Calculated properties

At the SCAN+rVV10 level, HfMoS4 in No. 6 shows a volume of 19.6 Å³ per atom. According to HSE, Cs2CaCl4 in No. 139 has a computed smallest direct gap of 6.478 eV. According to GGA-PBEsol, SrTiF5 in C2/c has a transverse speed of sound in a polycrystal of 2.688 km/s and an elastic Debye temperature of 354.1 K. At the GGA-PBEsol level, Ge7C in Cm shows a transverse speed of sound in a polycrystal of 2.939 km/s and an elastic Debye temperature of 359.4 K. At the r²SCAN level, Ga2AlPSb2 in No. 156 shows a hole mass (harmonic mean over directions) of 0.140 m_e. According to rVV10, TiSnS3Se in No. 6 (pressure: 8 GPa) has a volume of 19.7 Å³ per atom. According to MACE-MPA-0 (machine-learned potential), AgMnO2 in No. 12 (remark: not the ground state) has a lowest optical phonon at the zone centre (negative if imaginary) of 91.33 cm⁻¹. According to GGA-PBEsol, AgCu in No. 221 has a resistivity times mean free path, ρλ (mean over directions) of 7.406 10⁻¹⁶ Ω m². According to GGA-PBEsol, Cr4PtGaS8 in No. 216 has a net magnetic moment of 0.78 μB per atom. At the vdW-DF3-opt2 level, Cu3InC in No. 221 (in the Ni3InC lattice) shows a computed band gap of 0.00 eV. According to HISS+SOC, SiGe3S8 in No. 121 has a computed band gap of 2.76 eV. According to PET-OMat-S (machine-learned potential), Hf4SiC2As in No. 187 has a bulk modulus of 167 GPa. At the DD-RSH-CAM level, Tl2HgSiSe4 in No. 121 (under +3.6% shear between [110] and [001]) shows a computed band gap of 1.61 eV. At the r2SCAN+D3(BJ) level, ScVO2Cl2 in No. 25 shows a density of 3.169 g/cm³, a mean distance to the nearest neighbour of 2.155 Å, a mean distance from Sc to its 4 nearest neighbours of 2.079 Å and a mean distance from V to its 4 nearest neighbours of 2.048 Å. According to GGA-PBEsol, Sr3Tl2As4 in No. 12 has a density of states within about 0.2 eV of the Fermi level of 0.127 states/eV per atom. At the GGA-PBEsol level, Sr3STe2 in No. 139 shows a hole mass (harmonic mean over directions) of 0.338 m_e, a shear modulus (Hill average) of 24.61 GPa, a Young's modulus (Hill average) of 61.03 GPa, an elastic constant C11 of 69.39 GPa and an elastic constant C12 of 34.03 GPa. At the MACE-MPA-0 (machine-learned potential) level, Mg2Cd3S4Te in No. 160 (in the Mg2Zn3S4Te lattice) shows a lowest optical phonon at the zone centre (negative if imaginary) of -26.52 cm⁻¹. At the N12 level, LuAuGe in P63mc (-1% uniaxial strain along [1-100]) shows a computed band gap of 0.00 eV. According to r²SCAN, Cd4Zn3S7 in No. 160 (remark: without LO-TO splitting) has a highest zone-center phonon frequency of 338 cm⁻¹. According to HSE, BaMnSO in P21/m (+1% biaxial strain in the (010) plane) has a highest zone-centre vibration of the computed cell of 646.2 cm⁻¹, a largest spin moment on one atom of 4.056 μB, an energy relative to the unstrained cell of 1.784 meV/atom and a mean in-plane stress, positive in tension of 1.367 GPa. According to RPA@r2SCAN, VNi in No. 123 has a formation energy of -0.15 eV per atom. According to GGA-PBEsol, Be2CdZnS4 in No. 156 has a hole mass (harmonic mean over directions) of 0.597 m_e, a shear modulus (Hill average) of 34.73 GPa, a Young's modulus (Hill average) of 90.68 GPa, an elastic constant C11 of 117.7 GPa and an elastic constant C12 of 50.69 GPa. At the r2SCAN+D3(BJ)-ATM level, B3AlPSb3 in No. 160 shows a density of states within about 0.2 eV of the Fermi level of 0.169 states/eV per atom. According to optB88-vdW, Ba2Ni3S5 in No. 65 has a computed band gap of 0.00 eV. According to r2SCAN+D3(BJ), ZrSn3S7Se in No. 156 has a hole mass (harmonic mean over directions) of 0.570 m_e. According to vdW-DF, Ti3HfCN3 in No. 107 has a density of states within about 0.2 eV of the Fermi level of 0.362 states/eV per atom. At the SevenNet-0 (machine-learned potential) level, Ca2CoZnO2Se2 in No. 156 (remark: not the ground state) shows a bulk modulus of 64 GPa. According to optB88-vdW, SnGeSiO6 in No. 149 has a formation energy of -2.19 eV per atom. According to PET-OMAD-S (machine-learned potential), Sc2ZrN2 in No. 166 (remark: doubtful: it includes the strain energy of another functional's geometry) has a formation energy of -1.70 eV per atom. According to GGA-PBEsol, Cs3FBr2 in No. 164 has a volume of 38.6 Å³ per atom. At the PET-OMat-S (machine-learned potential) level, VSiGe in No. 153 shows a volume of 13.8 Å³ per atom. At the r2SCAN+D3(BJ) level, KIn2TaSe4 in No. 121 shows a hole mass (harmonic mean over directions) of 0.495 m_e and a highest zone-centre vibration of the computed cell of 277.6 cm⁻¹.